* scission of the Si–O bond in the borosilicate glass model cluster Si(OH)3-OB(OH)2 by aqueous OH⁻, 3 extra explicit H2O, [etchant] = 1 M, associative pathway: r2SCAN-D4/SMD//B3LYP-D4 (remark: this method missed its lab check) Gibbs energy of activation at 25 °C taken as the largest increase from the reactants or any preceding minimum 57.0 kJ mol⁻¹, log10 of the Eyring rate constant per bond (s⁻¹) at 25 °C and 1 M etchant 2.8